{"compound": "HfCa₂O₃", "space_group": "P6₃/mmc, hexagonal", "method": "r²SCAN", "crystal density [g/cc]": 6.68, "E_coh [eV/atom]": 6.13}
{"compound": "Ga₂Co₃Ge₂", "space_group": "Cmmm, orthorhombic", "method": "r²SCAN", "crystal density [g/cc]": 8.48, "E_hull (compound itself excluded from the hull) [meV atom⁻¹]": 117, "E_coh [eV/atom]": 3.98, "density of states at the Fermi energy [per eV per atom]": 0.33}
{"compound": "Fe₄TiScGe₂", "space_group": "P4/mmm, tetragonal", "method": "r²SCAN", "crystal density [g/cc]": 6.86, "E_hull (compound itself excluded from the hull) [meV atom⁻¹]": 276, "E_coh [eV/atom]": 4.53, "density of states at the Fermi energy [per eV per atom]": 0.49}
{"compound": "LaY2N3", "space_group": "P4/nmm", "method": "r²SCAN", "crystal density [g/cc]": 6.17, "E_hull (compound itself excluded from the hull) [meV atom⁻¹]": 47, "E_coh [eV/atom]": 6.19}
{"compound": "MoFe₇P₈Se₈", "space_group": "P1, triclinic", "method": "r²SCAN", "crystal density [g/cc]": 6.25, "E_hull (compound itself excluded from the hull) [meV atom⁻¹]": 102, "E_coh [eV/atom]": 3.91}
{"compound": "CaPdAs", "space_group": "I41md", "method": "r²SCAN+rVV10", "crystal density [g/cc]": 5.78, "E_hull (compound itself excluded from the hull) [meV atom⁻¹]": -24, "E_coh [eV/atom]": 4.29, "density of states at the Fermi energy [per eV per atom]": 0.38}
{"compound": "TaMgN₂", "space_group": "I4₁/amd, tetragonal", "method": "r²SCAN+rVV10", "crystal density [g/cc]": 9.59, "E_hull (compound itself excluded from the hull) [meV atom⁻¹]": 72, "E_coh [eV/atom]": 6.29, "density of states at the Fermi energy [per eV per atom]": 0.20}
{"compound": "CuMnO2", "space_group": "C2/m", "method": "r²SCAN", "crystal density [g/cc]": 5.46, "E_hull (compound itself excluded from the hull) [meV atom⁻¹]": -9, "E_coh [eV/atom]": 4.72, "lab value": "density = 5.3 g/cm³ (crednerite)"}
{"compound": "In₃Pt₂Cs", "space_group": "P-3m1, trigonal", "method": "r²SCAN+rVV10", "crystal density [g/cc]": 8.83, "E_hull (compound itself excluded from the hull) [meV atom⁻¹]": 57, "E_coh [eV/atom]": 3.93, "density of states at the Fermi energy [per eV per atom]": 0.36}
{"compound": "U₈HgSr₇Ba₁₆O₄₈", "space_group": "I4/mmm, tetragonal", "method": "r²SCAN", "crystal density [g/cc]": 6.68, "E_hull (compound itself excluded from the hull) [meV atom⁻¹]": 74, "E_coh [eV/atom]": 6.02}
{"compound": "BeTi₂Ge₃Te", "space_group": "P4/nmm, tetragonal", "method": "r²SCAN", "crystal density [g/cc]": 6.16, "E_hull (compound itself excluded from the hull) [meV atom⁻¹]": 68, "E_coh [eV/atom]": 4.31, "density of states at the Fermi energy [per eV per atom]": 0.25}
{"compound": "Ca3Mo2O7", "space_group": "Cmc21", "method": "r²SCAN", "crystal density [g/cc]": 4.67, "E_hull (compound itself excluded from the hull) [meV atom⁻¹]": 44, "E_coh [eV/atom]": 5.82}
{"compound": "Al₄SiC₄", "space_group": "Pnma, orthorhombic", "method": "r²SCAN", "crystal density [g/cc]": 3.05, "E_hull (compound itself excluded from the hull) [meV atom⁻¹]": 33, "E_coh [eV/atom]": 5.71, "lab value": "Al4SiC4 (hexagonal, P63mc): density = 3.03 g/cm³"}
{"compound": "Mn₄Y₃CaSrK₃O₁₆", "space_group": "P-1, triclinic", "method": "r²SCAN", "crystal density [g/cc]": 4.71, "E_hull (compound itself excluded from the hull) [meV atom⁻¹]": 30, "E_coh [eV/atom]": 5.45}
{"compound": "Sn₃Ga₄Ti₁₀", "space_group": "Pmma, orthorhombic", "method": "r²SCAN", "crystal density [g/cc]": 6.25, "E_hull (compound itself excluded from the hull) [meV atom⁻¹]": 34, "E_coh [eV/atom]": 4.46, "density of states at the Fermi energy [per eV per atom]": 0.51}
{"compound": "TiTe", "space_group": "P6₃/mmc, hexagonal", "method": "r²SCAN+rVV10", "crystal density [g/cc]": 6.42, "E_hull (compound itself excluded from the hull) [meV atom⁻¹]": 51, "E_coh [eV/atom]": 4.49, "density of states at the Fermi energy [per eV per atom]": 0.41}